Computed values

Within DD-PBE0, BaSn₂O₃ (C2/c, No. 15) (sheared by +2.25% between the [001] and [010] axes) is found to have a calculated energy gap of 2.03 eV.
Within r²SCAN, purple plague (AuAl2) (Fm-3m) (-1.5% biaxial strain in the (111) plane) is found to have a calculated energy gap of 0.00 eV. In the lab, unstrained AuAl2 (Fm-3m) shows a band gap of 0 eV (a metal, no gap).
Ca₂ThTe₂S₂ (Cmmm, No. 65) was studied in r2SCAN+D3(BJ)-ATM, where its formation energy equals -2.00 eV per atom.
Within r²SCAN, CrFeB₈ (P2/m, No. 10) is found to have a volume of 7.2 Å3/atom.
Within r²SCAN, CoAgTe₄ (P2/m, No. 10) is found to have a volume of 25.9 Å3/atom.
IrGaAl₂ (Cmcm, No. 63) was studied in GGA-PBEsol, where its Debye temperature (elastic) equals 391.3 K.
Within r²SCAN, AgIn₄ (C2/m, No. 12) is found to have a density of states within about 0.2 eV of the Fermi energy of 0.389 states/eV per atom, an isotropically averaged Drude plasma energy of 9.067 eV and a direction-averaged resistivity scaling figure of merit (ρ0λ) of 8.615 10⁻¹⁶ Ω m².
Within AM05, NaAgLiSb (P6₃mc, No. 186) is found to have a calculated energy gap of 0.00 eV.
ZrMoZn₆ (P4/mmm, No. 123) was studied in MACE-MPA-0 (machine-learned potential), where its formation energy equals 0.04 eV per atom.
Cs2BaCl4 (I4/mmm) was studied in r²SCAN, where its min. optical phonon freq. at Γ (imag. as negative) equals -38.11 cm⁻¹, its average high-frequency dielectric constant equals 2.287, its directionally averaged long-wavelength refractive index equals 1.512 and its optical birefringence (extraordinary minus ordinary) equals 0.022.
Ge2Si (P3m1) was studied in GW (G0W0@HSE06), where its calculated energy gap equals 1.10 eV.
Within PET-OMat-S (machine-learned potential), Cu₆MgAl (Fm-3m, No. 225) is found to have a min. optical phonon freq. at Γ (imag. as negative) of 98.31 cm⁻¹.